Crystal & Space group & Case & Functional & Result \\
\hline
LaCaCu2Ga2 & P-3m1 & on the lattice of SrCaCu2Ga2 & optB88-vdW & density of states within about 0.2 eV of the Fermi level 0.926 states/eV per atom \\
RbB2NbO6 & R-3 & - & evGW0@r2SCAN & calculated smallest direct gap 4.668 eV \\